DFT results

Within HSE06 hybrid DFT, the (001) surface of PtSnS (P213) (12.2 Å film) is found to have an electron affinity (EA) of 4.39 eV.
A nanosheet of ordered MoS₁.₅Se₀.₅ (#11) (1 layer) was studied in rev-vdW-DF2 (remark: doubtful), where its electron affinity (EA) equals 4.09 eV.
Within DFT (PBEsol), a (010)-oriented ordered Sn₀.₅Si₀.₅O₂ surface (#65) (9.7 Å film) is found to have an electron affinity (EA) of 5.71 eV.
Within HSEsol, a (110) surface slab of Ge₂N₂O (about 9 Å thick, with P for the outermost N) is found to have an electron affinity (EA) of 4.91 eV.